PET-OMat-S (machine-learned potential) gives NbMoGe2 (space group Imm2, orthorhombic) a volume of 17.2 Å³/atom.

HSE06 gives TiPdRhGa (space group I-4m2, tetragonal) a formation energy of -0.97 eV/atom.